Within DFT (PBEsol), the (110) NbRhAl2 surface (P4/mmm) (10.4 Å film) is found to have a specific surface energy of 2.11 J/m². the (11-20) TiNb2Ru3 surface (P-3m1) (4.4 Å film) was studied in AM05 (remark: doubtful: it includes the strain energy of another functional's geometry), where its specific surface energy equals 2.37 J/m².